First-principles data

Task: estimate the harmonic transition-state theory on optB88-vdW//rev-vdW-DF2 result for transfer of the Cp ring from adsorbed Al(N(CH3)2)2(Cp) to the Al-terminated NiAl(100) surface, leaving Al(N(CH3)2)2* (remark: the same calculation in rev-vdW-DF2 missed its lab check on barriers; an adsorbate's ring lies on the surface, and has nearly left its metal).
Answer: log10 of the forward rate coefficient in s⁻¹ at 200 °C 4.3, log10 of the forward rate coefficient in s⁻¹ at 300 °C 6.3 and log10 of the forward rate coefficient in s⁻¹ at 400 °C 7.7

Q: What does r2SCAN meta-GGA give for a Ga atom (neighbours O at 1.83, 1.83 and 1.84 Å; H at 1.68 Å; nearest metal Ga at 3.00 Å; 1.68 Å from the defect) at an O vacancy holding two H (charge +2; as one H on metal and a hydroxyl; the missing O was bonded to 3 Ga; nearest metals Ga at 2.0 Å, Ga at 2.1 Å, Ga at 2.3 Å, Ga at 2.8 Å and Ga at 3.1 Å) in amorphous In-Ga oxide (In:Ga = 1:2) (remark: not checked against measurements; a learned potential made the glass; without the cell's charged background, about 0.2 eV higher per unit of positive charge; with the core hole its sign may differ)?
A: The initial-state ΔBE(Ga 1s) vs. the Ga mean in the defect-free film is 0.54 eV and the initial-state gallium 1s core-electron binding energy minus that of the same atom without the defect is 0.39 eV.

Task: estimate the rev-vdW-DF2 result for the dissociation of adsorbed CH2C(CH)O into adsorbed CH2C(C)O and H on the Al/Ru-terminated RuAl(110) surface.
Answer: dTS(C-H), breaking bond 1.44 Å, magnitude of the imaginary frequency at the transition state in the rigid-slab approximation 705 cm⁻¹, Bader charge on the adsorbate in the transition state (net) -1.42 e and ZPE difference between transition state and initial state -0.13 eV

Q: What does HSE06 hybrid DFT give for N on O's site next to Si on La's site in hexagonal La2O3 (space group P-3m1) (charge +1, spin 1/2, on the O site with 6 La at a mean 2.73 Å, about Cs symmetry, nucleus: N with 5 La at 2.41 to 2.75 Å, part of the defect and with the most spin) (remark: this charge is never the stable one)?
A: The spin-up minus spin-down p occupation in the atom's PAW sphere is 0.540 electrons.

Q: What does DFT (PBEsol) give for an Si-site B substitution at the coincidence interface joining tetragonal MoSi2(110) to Si-terminated 3C-SiC(111) (solute coverage 1 atom per 0.71 nm², 4:9 coincidence cell, 0.1° rotation, SiC strained -2% and -2.3%) (remark: not checked against measurements; an idealized interface, with no sites tried inside the SiC; the solute relaxes over 1 Å off that site)?
A: The energy change on moving the solute from a substitutional site in bulk MoSi2 to the most stable segregation site is 0.01 eV.

Q: What does r2SCAN meta-GGA give for an O atom (bonded to 3 Ga; 2.50 Å from the defect) at interstitial H (charge +1; as a hydroxyl; nearest metals Ga at 2.4 Å, Ga at 2.4 Å, Ga at 2.4 Å, Ga at 2.5 Å and Ga at 2.9 Å) in amorphous gallium-zinc oxide (5:1 Ga:Zn) (remark: such values missed their lab check; a learned potential made the glass)?
A: The nuclear quadrupole coupling constant C_Q of ¹⁷O is 6.27 MHz and the electric-field-gradient (EFG) asymmetry η is 0.40.

Q: What does G₀W₀@r2SCAN + r2SCAN+rVV10 relaxation energies give for Ge replacing Mo in hexagonal MoTe2 (remark: a charge may not be stable; not converged with the cell's size; not checked against measurements)?
A: The (+2/+1) CTL above the VBM is 0.03 eV and the (−1/−2) CTL above the VBM is 0.97 eV.

Q: What does r2SCAN ΔSCF on r2SCAN+rVV10 geometries give for a surface Mo atom (bonded to 10 Mo, and to C and Hf of the adsorbate; 0.1 Å above the adsorbate-free surface's top heavy atom) beside intact adsorbed Hf(MeCp)2Me(OMe) on clean Mo(110) surface (adsorption density 0.65 nm⁻²) (remark: its lab check passed, but had no case like this; partly dissociated, with a bond stretched by over 18%; at best metastable, as a reacted form is lower)?
A: The Mo 3d5/2 core-level binding energy relative to EF (calibrated against one experimental peak) is 227.71 eV, the Mo 3d5/2 core-level shift with respect to the substrate line is -0.19 eV, the Mo 3d5/2 BE shift from the substrate line (initial-state part only) is -0.10 eV and the final-state contribution to the Mo 3d5/2 core-level shift relative to the substrate peak is -0.09 eV.

Q: What does PBE0-D3(BJ)/SMD//B3LYP-D4 give for the aqueous reaction in which HO2⁻, keeping its O-O bond, cleaves the Ti-N bond of Ti(OH)3-NH2, modelling the oxidized surface of a nitride of Ti (3 additional explicit waters, etchant concentration 1 mol L⁻¹, via initial coordination of the entering ligand to the metal, not the lowest route located) (remark: this method missed its lab check; the metal has fewer neighbors than in many solids, so may react far more easily than its film; the metal may hold too few waters; ωB97M-V's barriers on metals are below measured ones)?
A: The effective activation Gibbs energy at 25 °C (maximum rise above the lowest preceding minimum, reactants included) is 27.8 kJ mol⁻¹.

Task: estimate the r2SCAN meta-GGA result for Ti substituting for Mo at the (211) twin boundary in C11b MoSi2 (substituting on the most open Mo site, one solute atom per 0.85 nm²) (remark: not checked against measurements).
Answer: energy change on moving the solute from a substitutional site in bulk MoSi2 to the segregation site -0.59 eV

Task: estimate the r2SCAN meta-GGA result for Si on Ga's site with added H near the interface of Si3N4 on the polar faces of GaN (5.9 Å from the Si3N4/Ga-face GaN(0001) interface (interface 1), on the GaN side) (remark: one site in one model; not checked against measurements).
Answer: H removal energy referenced to the free atom at EF = Ev + Eg of GaN (positive if bound) 0.95 eV

Q: What does rev-vdW-DF2 give for O migration (outward) at ZrSi2(021) (Si termination) (b > a > c, O adlayer at 4.9 atoms nm⁻², 3 per cell, its weakest-bound atom from the most stable site 2.58–5.16 Å deep to the most stable site no deeper than 2.58 Å, other adatoms left on the surface) (remark: not checked against measurements)?
A: The overall classical barrier height (ZPE excluded) is 0.53 eV, the ΔZPE‡ is -0.02 eV and the frequency factor at 300 °C is 6.9e+12 s⁻¹.

Task: estimate the PBEsol on HSE06 geometries result for Al on Si's site in ZrSiO4 (space group I41/amd) (charge +1, spin 1, about C2 symmetry, nucleus: Zr with 8 O at 2.06 to 2.30 Å, 2.22 Å from the atom with the most spin, mean of 2 alike) (remark: a lower, rearranged state exists; not a gapped ground state in this method).
Answer: Voronoi spin population of the atom -0.008 electrons

Q: What does r2SCAN+rVV10 give for Nb_3 on single-layer WS2 (unreacted with the surface) (remark: this method missed its lab check)?
A: The E_upright/heaped − E_flat is 1.45 eV.

Task: estimate the PBEsol on r2SCAN+rVV10 geometries result for perovskite BaTiO3 with 1 La and 1 K for Ba per 8 formula units (most stable configuration found, fully relaxed, monoclinic Cm, pseudocubic a ≤ b ≤ c) (remark: not checked against measurements).
Answer: mean Born dynamical charge of lanthanum in the a direction 4.22 e, average La Born charge Z* parallel to b 4.22 e, average dynamical effective charge of lanthanum in the c direction 4.22 e, mean Born dynamical charge of titanium in the a direction 6.47 e, average Ti Born charge Z* parallel to b 6.47 e and average dynamical effective charge of titanium in the c direction 6.31 e

Q: What does r2SCAN meta-GGA give for a Zn atom (bonded to 4 O; 3.41 Å from the defect) at an O vacancy (charge +2; the missing O was bonded to 2 In and 1 Ga; nearest metals Ga at 2.1 Å, In at 2.2 Å, In at 2.3 Å, In at 3.1 Å and Zn at 3.4 Å) in amorphous mixed oxide of indium, gallium and zinc in the atomic proportions 3:1:1 (remark: such values missed their lab check; a learned potential made the glass)?
A: The ⁶⁷Zn NQCC (C_Q) is 34.9 MHz and the electric-field-gradient (EFG) asymmetry η is 0.04.

Task: estimate the HSE06 hybrid DFT result for a substitutional Mg impurity adjacent to a substitutional S impurity in C (space group Fd-3m) (charge -1, spin 1/2, about Cs symmetry, nucleus: C with 4 C at 1.47 to 1.57 Å, 2.89 Å from the atom with the most spin, mean of 2 alike) (remark: this charge is never the stable one; probably depends on the cell's size).
Answer: A(¹³C) principal value (smallest in magnitude) 30.7 MHz, middle principal component of the carbon-13 HFC tensor (ordered by magnitude) 31.3 MHz, A(¹³C) principal value (largest in magnitude) 32.7 MHz and part of the ¹³C hyperfine constant a_iso due to core-electron spin polarization 0.88 MHz

Q: What does LDA on r2SCAN+rVV10 geometries give for a short-circuited Ru(0001)/ZrO2(111)/Ru(0001) capacitor with a polar Pca2_1 film (6 cation planes thick, hcp Ru strained to fit the film, abrupt single-domain model, polarization counted from cubic fluorite, polarized from bottom to top, with one O vacancy just under cation plane 3 from the bottom (by its place in the cubic fluorite), on a site that is threefold in the bulk, one per 46 Å², neutral cell) (remark: not checked against measurements; includes a change in the film far from the defect)?
A: The uncorrected E_form per vacancy with μ set by O2 at 0 K is 6.21 eV.

Task: estimate the r2SCAN meta-GGA result for La+W co-substituted ZrO2 with the tetragonal P42/nmc structure (cation-site fractions: 6.25% La, 3.12% W) (zero external stress, random alloy modelled by one Zr29La2WO64 SQS) (remark: the same calculation in r2SCAN+rVV10 missed its lab check).
Answer: relative energy (polar Pca2_1 phase = 0) -5.2 meV per formula unit

Task: estimate the ωB97X-D3(BJ) result for gaseous WO(OH)(SH)Cl2.
Answer: permanent dipole moment 2.34 D

Q: What does rev-vdW-DF2 give for the surface step Al(CH3O)(CH3)* → Al(CH3O)* + CH3* on Al-terminated ZrAl3(110) with the D0₂₃ structure (remark: this method puts whole depositions too far uphill)?
A: The ΔE of reaction with adsorbates at infinite separation is 0.77 eV.

Q: What does r2SCAN+rVV10 give for the reaction H* + H* → H2(g) (recombinative desorption) at an adatom and the nearest rest atom (Ge-H and Sn-H) on otherwise clean Ge(111)2×2 with adatoms (1.66 nm² surface cell)?
A: The transition-state interatomic distance of the H–H bond made in the reaction is 1.01 Å, the R(Ge-H) in the transition-state geometry, bond broken is 1.76 Å, the R(Sn-H) in the transition-state geometry, bond broken is 1.95 Å and the lower bound on the imaginary frequency of the transition state is 134 cm⁻¹.

Q: What does r2SCAN meta-GGA give for an ordered alloy with Mg on 1 of 8 Ga sites in GaN (space group P63mc) (wurtzite structure, neutral Ga7MgN8 cell of symmetry P3m1, in tension along [0001], other stresses relaxed) (remark: run without spin, though a magnetic state lies lower at the highest stress)?
A: The E_strain at tensile strain ε = 1% is 1.0 meV per atom, the E_strain at tensile strain ε = 2.5% is 6.3 meV per atom, the E_strain at tensile strain ε = 5% is 25.6 meV per atom, the E_strain at tensile strain ε = 7.5% is 57.6 meV per atom, the E_strain at tensile strain ε = 10% is 101.0 meV per atom and the E_strain at tensile strain ε = 12.5% is 153.2 meV per atom.

Q: What does one-shot HSE06 on r2SCAN+rVV10 orbitals and geometries give for a vacuum-separated Hf0.5Zr0.5O2 (211) slab containing 5 cation planes and constructed from the antipolar orthorhombic structure (space group Pbca) (Miller indices w.r.t. a = 10.0, b = 5.2, c = 5.1 Å, alternating Hf/Zr planes, free in-plane lattice, areas normalized to the unrelaxed cut, clean) (remark: this method missed its lab check; the k-mesh can miss a band edge)?
A: The ionisation energy from the bulk band edge (face with the higher vacuum level) is 8.28 eV and the bulk-referenced IP of the surface with the lower vacuum energy is 8.22 eV.

Q: What does optB88-vdW//rev-vdW-DF2 give for the reaction Hf(CpH)(NH2)Cl2* → Hf(CpH)(NH2)Cl* + Cl* on Hf/N-terminated HfN(100) (remark: the same calculation in rev-vdW-DF2 missed its lab check)?
A: The transition-state energy relative to the adsorbed reactant is 0.28 eV.

Task: estimate the PBEsol on rescaled r2SCAN geometries result for a freestanding [2-1-10]-oriented nanowire, 0.74 nm in diameter, of Cu2Al3 (space group P-3m1) (12 atoms per unit cell, composition Al7Cu5) (remark: partly reconstructed from the ideal cut).
Answer: N(EF) 0.325 states/(eV atom)

Q: What does RPBE//rev-vdW-DF2 give for bond cleavage in CH3OH* to yield CH3O* and H* on Rh(111) with an acetylacetonate adlayer of 1.9 ligands nm⁻² (1.57 nm² cell, acac: acetylacetonate) (remark: the barrier may be too high, as the path starts above the reactants' lowest state)?
A: The transition-state energy relative to the adsorbed reactant is 1.26 eV and the reverse Ea relative to isolated adsorbed products is 1.04 eV.

Q: What does r2SCAN meta-GGA give for the recoil ejection of Si from the surface of F/Si(111) with one F atop every surface Si atom (kick along the outward normal to Si, 4 Si-Si bonds to the surface, 2.36 Å below the highest atom, 1.15 nm² cell at 0 K) (remark: this method missed its lab check on differences between elements' cohesive energies)?
A: The energy cost of removing a neutral silicon atom with all atomic positions fixed is 9.08 eV.

Q: What does r2SCAN on HSE06 geometries give for In replacing Sn adjacent to In replacing Sn in rutile SnO2 (space group P42/mnm) (charge +1, spin 3/2, about C1 symmetry, nucleus: O with 2 Sn at 2.16 to 2.17 Å and 1 In at 2.29 Å, 2.93 Å from the atom with the most spin) (remark: a lower, rearranged state exists; a state with opposed spins is lower; the ground state is unsure)?
A: The e²qQ/h for ¹⁷O is -9.22 MHz and the Voronoi spin population of the atom is 0.701 electrons.

Task: estimate the HSE06 hybrid DFT result for interstitial C near the interface of nitrided SiO2 on the polar faces of 4H-SiC (0.6 Å into the amorphous SiO2 from interface 2, the C face, (000-1), of 4H-SiC against nitrided SiO2, bonded to 1 N + 1 O + 1 Si at charge +2, bonded to 1 N + 1 O + 2 Si at charge -2, Fermi level at the VBM of 4H-SiC, against graphite) (remark: one site in one model; includes a wider rearrangement of the stack; not checked against measurements).
Answer: ΔHf (q = 0) 2.58 eV, ΔHf (q = -1) 5.55 eV and ΔHf (q = -2) 9.13 eV

Task: estimate the rev-vdW-DF2 result for N-terminated ε-TaN(10-11) with one Ta atom 0.6 Å below the surface replaced by Al (remark: this method missed its lab check on pure metals).
Answer: substitutional formation energy E_form (Al supplied by solid aluminum, Ta removed to solid tantalum) 0.28 eV and E_seg (vs. equivalent site 3.7 Å deep, negative when this site is preferred) -1.56 eV

Q: What does HSE06 on r2SCAN geometries give for an O atom (bonded to 1 Ga and 2 Zn; 3.03 Å from the defect) at an O vacancy (charge 0; the missing O was bonded to 1 In and 2 Zn; nearest metals Zn at 1.6 Å, Zn at 1.7 Å, In at 1.8 Å, Zn at 2.8 Å and In at 3.0 Å) in amorphous mixed oxide of indium, gallium and zinc in the atomic proportions 1:1:4 (remark: such values missed their lab check; a learned potential made the glass)?
A: The nuclear quadrupole coupling constant C_Q of ¹⁷O is 4.54 MHz.